Computed values

amorphous InGaZnO_x (In/Ga/Zn molar ratio 2/3/1), O atom (neighbours Ga at 1.94 Å (which has 4 O), Ga at 2.00 Å (4 O), In at 2.16 Å (6 O), In at 2.52 Å (6 O); 1.98 Å from the defect) at an O vacancy (charge 0; the missing O was bonded to 1 In and 2 Ga; nearest metals In at 1.6 Å, Ga at 1.8 Å, Ga at 2.1 Å, In at 2.9 Å and In at 3.6 Å) by LAK ΔSCF on r²SCAN geometries (remark: not checked against measurements; a learned potential made the glass) → core-level O 1s binding-energy shift (relative to its element's mean in the defect-free film) 0.11 eV